DFT results

We ran PBEsol on Mg3Ti3In2 (Amm2) and found that its unit-cell parameter a is 4.736 Å, its lattice parameter b is 6.109 Å, its lattice parameter c is 10.56 Å, its density is 4.850 g cm⁻³ and its ⟨dNN⟩ is 2.878 Å.

When Hf2NSe (No. 160) is calculated with MACE-MPA-0 (machine-learned potential), the bulk modulus B0 is 168 GPa.

When Cd3ZnSe4 (No. 121) is calculated with PBEsol, the lowest q = 0 optical phonon frequency ν_opt (minus sign if imaginary) is 44.65 cm⁻¹.

When Ca2YS3 (No. 164) (uniaxially strained by +1.5% along [0001]) is calculated with PBEsol, the lowest q = 0 optical phonon frequency ν_opt (minus sign if imaginary) is 118.2 cm⁻¹.